{"formula": "Y2(CN2)3 (yttrium carbodiimide)", "sg": "No. 12", "xc": "r2SCAN+SOC", "energy separation of the spin-split valence bands [meV]": 0.00, "VB spin-splitting coefficient α [eV Å]": 0.00, "conduction band spin-splitting energy [meV]": 0.00, "spin-splitting coefficient αCB [eV Å]": 0.00}